Calculated properties

According to r2SCAN meta-GGA, a (100) slab of AgBiCr4O14 [I4, No. 79] (O termination above O, half a plane of O and Cr) has a surface energy of 0.30 J/m2.
At the r2SCAN+rVV10 level, a (101) slab of In4Se3S2 [C2/m, No. 12] (In4Se3S2 termination above In4Se3S2) shows a surface energy of 0.40 J/m2.